Calculated properties

Li5TlIn in R3m was studied in r2SCAN, where its density of electronic states g(E) within roughly 0.2 eV on either side of the Fermi level equals 0.306 states/eV per atom.